Calculated properties

Zn3BeTe4 (P-43m) | r2SCAN | electron effective mass 0.26 m_e